{"formula": "ordered Si₀.₅Ge₀.₅SeS", "sg": "No. 4", "case": "2 + 2 superlattice", "xc": "MS-PBEl", "remark": "doubtful: it includes the strain energy of another functional's geometry", "formation energy [eV/atom]": -0.42}
{"formula": "LiMgIr4Sn4", "sg": "P21/m", "case": "2 + 2 superlattice", "xc": "optB88-vdW", "remark": "doubtful: it includes the strain energy of another functional's geometry", "formation energy [eV/atom]": -0.23}
{"formula": "TaHfTeSSe₂", "sg": "No. 6", "case": "2 + 2 superlattice", "xc": "r2SCAN+rVV10", "formation energy [eV/atom]": -1.13}
{"formula": "Y₃PSbAs", "sg": "No. 123", "case": "1 + 1 superlattice", "xc": "MS1", "remark": "doubtful: it includes the strain energy of another functional's geometry", "formation energy [eV/atom]": -1.50}
{"formula": "CdHgSeS", "sg": "P3m1", "case": "3 + 3 superlattice", "xc": "DFT (PBEsol)", "formation energy [eV/atom]": -0.28}
{"formula": "InGaSe2", "case": "sheet", "xc": "DFT-LDA", "formation energy [eV/atom]": -0.47}
{"formula": "Bi₂InAuCuAg", "sg": "No. 25", "case": "1 + 1 superlattice", "xc": "PET-OMat-S (machine-learned potential)", "formation energy [eV/atom]": 0.04}
{"formula": "Pt-Mn compound PtMn₄", "sg": "No. 87", "xc": "r2SCAN meta-GGA", "remark": "not the ground state; doubtful", "formation energy [eV/atom]": 0.39}
{"formula": "magnesium lanthanum carbide MgLa₂C₂", "sg": "No. 139", "xc": "PET-OMAD-S (machine-learned potential)", "formation energy [eV/atom]": 0.18}
{"formula": "cesium barium antimonide CsBaSb", "sg": "No. 194", "xc": "HSE06 hybrid DFT", "formation energy [eV/atom]": -0.88}
{"formula": "ordered Ta₀.₅Nb₀.₅Ir₃", "sg": "No. 164", "case": "2 + 2 superlattice", "xc": "r2SCAN meta-GGA", "formation energy [eV/atom]": -0.71}
{"formula": "tetragonal lanthanum fluoroselenide", "xc": "r2SCAN meta-GGA", "formation energy [eV/atom]": -3.36}
{"formula": "platinum palladium germanide PtPdGe", "sg": "No. 129", "xc": "DFT-LDA", "remark": "doubtful: it includes the strain energy of another functional's geometry", "formation energy [eV/atom]": -0.40}
{"formula": "Pd-Pt-Co-Ni compound Pd₂Pt₂CoNi", "sg": "No. 99", "case": "1 + 1 superlattice", "xc": "DFT (PBEsol)", "formation energy [eV/atom]": -0.04}
{"formula": "LiNaTaNbSe6", "sg": "Amm2", "case": "2 + 2 superlattice", "xc": "PET-OMat-S (machine-learned potential)", "formation energy [eV/atom]": -0.70}
{"formula": "Ti4Sn2CP", "sg": "P-3m1", "case": "1 + 1 superlattice", "xc": "PET-OMat-S (machine-learned potential)", "formation energy [eV/atom]": -0.75}
{"formula": "Fe-Mn-Pt compound Fe₂MnPt", "sg": "No. 187", "xc": "PET-OMat-S (machine-learned potential)", "formation energy [eV/atom]": 0.03}
{"formula": "V-Ir compound VIr₂", "sg": "No. 12", "xc": "r2SCAN+D3(BJ)", "formation energy [eV/atom]": -0.45}
{"formula": "ordered Mo₀.₅W₀.₅FePt₂", "sg": "No. 123", "case": "2 + 2 superlattice", "xc": "HSE06 hybrid DFT", "remark": "doubtful: it includes the strain energy of another functional's geometry", "formation energy [eV/atom]": -0.40}
{"formula": "Ca-Mg-Ga compound Ca₂MgGa₇", "sg": "No. 115", "xc": "DFT (PBEsol)", "formation energy [eV/atom]": -0.38}
{"formula": "Mo-Al compound MoAl₅", "sg": "No. 182", "xc": "DFT (PBEsol)", "formation energy [eV/atom]": -0.24}
{"formula": "ordered Hf₀.₅Zr₀.₅TaGe", "sg": "No. 107", "xc": "DFT-LDA", "remark": "doubtful: it includes the strain energy of another functional's geometry", "formation energy [eV/atom]": -0.66}
{"formula": "Ga3AsSb2", "sg": "F222", "xc": "MACE-MPA-0 (machine-learned potential)", "formation energy [eV/atom]": 0.02}
{"formula": "hafnium mercury nitride Hf₂HgN", "sg": "No. 194", "xc": "r2SCAN meta-GGA", "formation energy [eV/atom]": -1.08}
{"formula": "Pt₃Ni₃Cu₂Rh₂Ta₂", "sg": "No. 160", "case": "1 + 1 superlattice", "xc": "r2SCAN+rVV10", "remark": "doubtful: it includes the strain energy of another functional's geometry", "formation energy [eV/atom]": -0.16}
{"formula": "tantalum nickel phosphide TaNiP", "sg": "No. 62", "xc": "DFT (PBEsol)", "formation energy [eV/atom]": -0.86}
{"formula": "Au-Pd-In compound Au₃PdIn", "sg": "No. 156", "xc": "PET-OMat-S (machine-learned potential)", "formation energy [eV/atom]": -0.12}
{"formula": "Ti-Cu-Ni compound Ti₄Cu₃Ni₃", "sg": "No. 65", "case": "1 + 1 superlattice", "xc": "HSE06 hybrid DFT", "formation energy [eV/atom]": -0.24}
{"formula": "Ti-Fe-Ir-Al compound TiFeIrAl", "sg": "No. 216", "xc": "HSE06 hybrid DFT", "formation energy [eV/atom]": -0.80}
{"formula": "CuHg2GaSe4", "sg": "I-42m", "xc": "r2SCAN meta-GGA", "formation energy [eV/atom]": -0.40}
{"formula": "La-Co-Ni-Pt compound La₂Co₂NiPt", "sg": "No. 51", "case": "1 + 1 superlattice", "xc": "r2SCAN meta-GGA", "remark": "doubtful: it includes the strain energy of another functional's geometry", "formation energy [eV/atom]": -0.32}
{"formula": "PbZrCaBaO₆", "sg": "No. 8", "case": "1 + 1 superlattice", "xc": "HSE06 hybrid DFT", "formation energy [eV/atom]": -2.58}